We ran r²SCAN on an ordered alloy with As on 1 of 16 Ge sites in Ge [Fd-3m] (neutral Ge15As cell of symmetry F-43m, in tension along [111], other stresses relaxed) (remark: on a coarse k-mesh that may miss the band edges) and found that its energy gap E$_g$ at the strain where the r2SCAN stress is largest (top of the filled states to bottom of the empty states, vanishing if the solute adds free electrons or holes) is 0.00 eV.
We ran r²SCAN on silicon(IV) oxide [P4$_2$/mnm] (rutile-type structure, in tension along [110], other stresses relaxed) (remark: on a k-mesh that may miss the band edges; past the first instability in r2SCAN) and found that its computed bandgap under a tensile strain of 5% is 6.02 eV, its computed bandgap under a tensile strain of 7.5% is 5.80 eV, its computed bandgap under a tensile strain of 10% is 5.60 eV, its computed bandgap under a tensile strain of 12.5% is 5.39 eV, its computed bandgap under a tensile strain of 15% is 5.21 eV and its computed bandgap under a tensile strain of 17.5% is 5.02 eV.